Simulation summary

Task: estimate the r²SCAN-D4//PBE0-D3(BJ) result for the gas-phase reaction GaCl2(NMe2) → GaHCl2 + MeN=CH2 (remark: not checked against measurements).
Answer: activation enthalpy at 298 K (one step) 170.1 kJ/mol

Task: estimate the ωB97M-V//PBE0-D3(BJ) result for the gas-phase reaction Sb(NEt2)3 + H2O → Sb(NEt2)2(OH) + HNEt2 (remark: not checked against measurements; the barrier from the reactants' complex may be much higher).
Answer: activation enthalpy at 298 K (one step, from separated reactants) 19.2 kJ/mol, Gibbs energy of activation at 298 K and 1 bar (one step, from separated reactants) 70 kJ/mol, Gibbs energy of activation at 500 K and 1 bar (one step, from separated reactants) 102 kJ/mol and Gibbs energy of activation at 700 K and 1 bar (one step, from separated reactants) 134 kJ/mol

Task: estimate the ωB97M(2)//PBE0-D3(BJ) result for the gas-phase reaction ScEt3 → ScHEt2 + C2H4 (remark: not checked against measurements; the saddle lies below the separated products).
Answer: activation enthalpy at 298 K (one step) 78.0 kJ/mol

Task: estimate the ωB97M-V//PBE0-D3(BJ) result for the gas-phase reaction Mo(N(CH3)2)4 → MoH(N(CH3)2)3 + CH3NCH2 (remark: this method missed its lab check on main-group barriers; the saddle lies below the separated products; unsure, as CCSD(T) disagrees; the products need a change of spin).
Answer: activation enthalpy at 298 K (one step) 133.2 kJ/mol

Q: What does r²SCAN-D4//PBE0-D3(BJ) give for the gas-phase reaction ZrCl3(NHiPr) → ZrHCl3 + HN=CMe2 (remark: not checked against measurements; the saddle lies below the separated products)?
A: The activation enthalpy at 298 K (one step) is 143.6 kJ/mol.

Q: What does PBE0-D3(BJ)//ωB97X-D3(BJ) give for the gas-phase reaction MoOF4 + SiCl(OSiH3)3 → MoOClF3 + SiF(OSiH3)3 (second reactant: a molecular model of a chloride; surface modeled: silica) (remark: not checked against measurements)?
A: The activation enthalpy at 298 K (from separated reactants, singlet path) is 59.1 kJ/mol.

Task: estimate the CCSD(T)//ωB97X-D3(BJ) result for the gas-phase oxidative addition Rh(MeCp) + NH3 → RhH(MeCp)(NH2) (remark: the same calculation in ωB97M-V missed its lab check on activation energies; its basis overbinds saddles with such heavy atoms, so the barrier is probably too low).
Answer: activation enthalpy at 298 K (from separated reactants, singlet path) -10.9 kJ/mol

Q: What does ωB97M-V//ωB97X-D3(BJ) give for the bimolecular gas-phase abstraction step CH₃ + SiH₂Cl₂ → CH₄ + SiHCl₂ (remark: this method missed its lab check on activation energies)?
A: The activation enthalpy at 298 K (from separated reactants, doublet path) is 26.6 kJ/mol.

Task: estimate the ωB97M(2)//ωB97M-V result for the gas-phase reaction Mg(iPr-amd)2 + H2O → Mg(OH)(iPr-amd) + HiPr-amd (iPr-amd: N,N'-diisopropylacetamidinato) (remark: not checked against measurements; the saddle lies below the separated products; the reactants first form a complex; a lower saddle may have been missed; the barrier from the reactants' complex may be much higher).
Answer: activation enthalpy at 298 K (one step, from separated reactants) -40.3 kJ/mol

Task: estimate the ωB97M-V//ωB97X-D3(BJ) result for the gas-phase protolysis SiF4 + N2H4 → SiF3NHNH2 + HF (remark: this method missed its lab check on activation energies).
Answer: activation enthalpy at 298 K (from separated reactants, singlet path) 98.1 kJ/mol

Task: estimate the PBE0-D3(BJ) result for the gas-phase reaction Mg(OEt)2 + H2O → Mg(OH)(OEt) + EtOH (remark: not checked against measurements; the saddle lies below the separated products; the reactants first form a complex; the barrier from the reactants' complex may be much higher).
Answer: activation enthalpy at 298 K (one step, from separated reactants) -87.8 kJ/mol and activation entropy at 298 K and 1 bar (one step, from separated reactants) -148 J/(mol K)

Q: What does PW6B95-D3(BJ)//ωB97X-D3(BJ) give for the gas-phase oxidative addition Rh(acac)(cod) + HCl → RhH(acac)(cod)Cl (acac: acetylacetonate, cod: 1,5-cyclooctadiene) (remark: the same calculation in ωB97M-V missed its lab check on activation energies)?
A: The activation enthalpy at 298 K (from separated reactants, singlet path) is 59.3 kJ/mol.

Task: estimate the ωB97M-V//ωB97X-D3(BJ) result for the homogeneous gas reaction RhH(CO)₄ + H → Rh(CO)₄ + H₂ (abstraction by H) (remark: this method missed its lab check on activation energies).
Answer: activation enthalpy at 298 K (from separated reactants, doublet path) 2.7 kJ/mol

Q: What does PBE0-D3(BJ) give for the gas-phase reaction GaMe2(NMe2) → GaHMe2 + MeN=CH2 (remark: not checked against measurements)?
A: The activation enthalpy at 298 K (one step) is 161.5 kJ/mol and the activation entropy at 298 K and 1 bar (one step) is -1 J/(mol K).

Q: What does ωB97M-V//PBE0-D3(BJ) in PySCF give for the gas-phase reaction SbH2(OEt) → SbH3 + MeCHO (remark: not checked against measurements)?
A: The activation enthalpy at 298 K (one step) is 224.7 kJ/mol.

Task: estimate the r²SCAN-D4//PBE0-D3(BJ) result for the gas-phase reaction Bi(OiPr)3 + NH3 → Bi(NH2)(OiPr)2 + iPrOH (remark: not checked against measurements; the saddle lies below the separated products; the barrier from the reactants' complex may be much higher).
Answer: activation enthalpy at 298 K (one step, from separated reactants) 32.2 kJ/mol

Q: What does rev-vdW-DF2//PBE0-D3(BJ) give for the gas-phase reaction Al(EtCp)(CH3)2 → Al(cyclo[C(CH2CH2)CHCHCHCH])(CH3) + CH4 (remark: the same calculation in ωB97M-V missed its lab check on main-group barriers)?
A: The activation enthalpy at 298 K (one step) is 179.5 kJ/mol.

Q: What does PBE0-D3(BJ)//ωB97X-D3(BJ) (ωB97X-V for some structures) give for the gas-phase reaction MoOF4 + SiF(OH)(OSiH3)2 → MoO(OSiF(OSiH3)2)F3 + HF (second reactant: a molecular model of a silanol beside a fluoride; surface modeled: silica) (remark: not checked against measurements)?
A: The activation enthalpy at 298 K (from separated reactants, singlet path) is 11.0 kJ/mol.

Q: What does PBE0-D3(BJ) give for the gas-phase reaction Ir(iPr-amd)(cod) + NH3 → Ir(NH2)(cod) + HiPr-amd (cod: 1,5-cyclooctadiene, iPr-amd: N,N'-diisopropylacetamidinato) (remark: not checked against measurements; the saddle lies below the separated products; the barrier from the reactants' complex may be much higher)?
A: The activation enthalpy at 298 K (one step, from separated reactants) is 0.9 kJ/mol and the activation entropy at 298 K and 1 bar (one step, from separated reactants) is -165 J/(mol K).

Q: What does PW6B95-D3(BJ)//ωB97X-D3(BJ) give for the gas-phase reaction MoH2Cp2 + Si(OH)(NH2)3 → MoH(OSi(NH2)3)Cp2 + H2 (second reactant: a molecular model of a silanol on nitride; surface modeled: silicon nitride) (remark: not checked against measurements)?
A: The activation enthalpy at 298 K (from separated reactants, singlet path) is 187.2 kJ/mol.

Q: What does ωB97M-V//PBE0-D3(BJ) give for the gas-phase reaction Zn(C2H5)(acac) → ZnH(acac) + C2H4 (acac: acetylacetonate) (remark: this method missed its lab check on main-group barriers)?
A: The activation enthalpy at 298 K (one step) is 198.3 kJ/mol.

Q: What does ωB97M(2)//ωB97M-V give for the gas-phase reaction InH2(tBu) → InH + isobutane (remark: not checked against measurements)?
A: The activation enthalpy at 298 K (one step) is 210.0 kJ/mol.

Task: estimate the r²SCAN-D4//PBE0-D3(BJ) result for the gas-phase reaction BCl2(NiPr2) → BCl2(NHiPr) + propene (remark: not checked against measurements).
Answer: activation enthalpy at 298 K (one step) 283.5 kJ/mol

Task: estimate the rev-vdW-DF2//PBE0-D3(BJ) result for the gas-phase reaction Ti(CH3CH(CH3)O)4 → Ti(CH3CH(CH2)O)(CH3CH(CH3)O)2 + CH3CH(CH3)OH (remark: the same calculation in ωB97M-V missed its lab check on main-group barriers; the saddle lies below the separated products).
Answer: activation enthalpy at 298 K (one step) 183.5 kJ/mol

Task: estimate the ωB97M-V//ωB97X-D3(BJ) result for the gas-phase reaction CH3C(O)OH + Si(OH)(OSiH3)3 → H2O + Si(OSiH3)3(OC(O)(CH3)) (second reactant: a molecular model of a lone silanol; surface modeled: silica) (remark: not checked against measurements).
Answer: activation enthalpy at 298 K (from separated reactants, singlet path) 21.9 kJ/mol

Task: estimate the CCSD(T)//ωB97X-D3(BJ) result for the reaction of SiHCl₃ with H₂O₂ to form SiHCl₂OOH and HCl in the gas phase (remark: the same calculation in ωB97M-V missed its lab check on activation energies).
Answer: activation enthalpy at 298 K (from separated reactants, singlet path) 87.6 kJ/mol

Task: estimate the PBE0-D3(BJ) result for the gas-phase reaction Ir(Me-amd)(CO)2 + NH3 → Ir(NH2)(CO)2 + HMe-amd (Me-amd: N,N'-dimethylacetamidinato) (remark: not checked against measurements; the saddle lies below the separated products; the reactants first form a complex; the barrier from the reactants' complex may be much higher).
Answer: activation enthalpy at 298 K (one step, from separated reactants) -23.1 kJ/mol and activation entropy at 298 K and 1 bar (one step, from separated reactants) -173 J/(mol K)

Q: What does optB88-vdW//PBE0-D3(BJ) give for the gas-phase reaction Cu(hfac)2 → Cu(hfac)(CF3) + CF3C(O)CHCO (hfac: hexafluoroacetylacetonate) (remark: the same calculation in ωB97M-V missed its lab check on main-group barriers; the saddle lies below the separated products; a bond opens before this saddle, over an unknown barrier)?
A: The activation enthalpy at 298 K (one step) is 196.2 kJ/mol.

Q: What does PBE0-D3(BJ) give for the gas-phase reaction PH2Ph → PH + C6H6 (remark: not checked against measurements; a structure keeps a stray imaginary mode; the products need a change of spin)?
A: The activation enthalpy at 298 K (one step) is 230.0 kJ/mol and the activation entropy at 298 K and 1 bar (one step) is -5 J/(mol K).

Task: estimate the optB88-vdW//PBE0-D3(BJ) result for the gas-phase reaction SiH3CH3 → SiHCH3 + H2 (remark: the same calculation in ωB97M-V missed its lab check on main-group barriers).
Answer: activation enthalpy at 298 K (one step) 233.5 kJ/mol

Q: What does ωB97M-V//ωB97X-D3(BJ) give for the gas-phase reaction MoOCl₄ + SiH₃N(CH₃)₂ → MoO(N(CH₃)₂)Cl₃ + SiH₃Cl (remark: not checked against measurements)?
A: The activation enthalpy at 298 K (from separated reactants, singlet path) is 16.7 kJ/mol.

Q: What does CCSD(T)//PBE0-D3(BJ) give for the gas-phase reaction TaMe5 + NH3 → TaMe4(NH2) + CH4 (remark: not checked against measurements; the barrier from the reactants' complex may be much higher)?
A: The activation enthalpy at 298 K (one step, from separated reactants) is 33.2 kJ/mol.